We ran DFT-PBEsol on the V$_{\mathrm{Zr}}^{0}$ defect (site 2 of 2) in Zr$_2$TiGeO$_8$ (Cmm2, No. 35) (24-atom cell) and found that its total magnetization of the cell is 4 μB and its maximum local spin moment is 0.827 μB.
We ran DFT-HSE06 on the V$_{\mathrm{Hf}}^{0}$ defect in Cs$_2$Ag$_2$HfSe$_4$ (C222, No. 21) (36-atom cell) and found that its calculated largest energy gap near the Fermi level is 1.699 eV, its calculated HOMO-LUMO energy gap ΔE$_{HL}$ is 0.647 eV, its total magnetization of the cell is 2 μB and its maximum local spin moment is 0.277 μB.
We ran DFT-r2SCAN on an YAgSn(10$\bar{1}$0) slab (P6$_3$mc, No. 186) (8.1 Å film) and found that its nearest-neighbor distance averaged over all atoms is 2.905 angstrom, its geometric slab thickness excluding atomic radii is 6.853 angstrom and its minimum nearest-neighbour distance is 2.809 angstrom.
We ran SOGGA on TaW$_2$MoP$_4$ (P$\bar{6}$m2, No. 187) (remark: doubtful: it includes the strain energy of another functional's geometry) and found that its formation energy per atom is -0.71 eV per atom.
When a neutral In-on-Al antisite in In2AlBSb4 (P1) (32-atom cell, from the pure elements) is calculated with DFT-r2SCAN, the energy of formation is -0.07 eV.
When the (100) surface of Nb8Ni (I4/mmm) (4.8 Å film) is calculated with HISS, the E$_{vac}$ − E$_F$ is 3.70 eV.
When Ba$_2$Au$_3$Sn$_4$Ge (P$\bar{4}$m2, No. 115) is calculated with DFT-r2SCAN, the cell parameter a is 4.873 angstrom and the cell length c is 11.16 angstrom.
We ran DFT-PBEsol on a (110) film of Sc$_2$ZnGa (about 9 Å thick, with In for the outermost Ga) and found that its E$_{vac}$ − E$_F$ is 3.96 eV.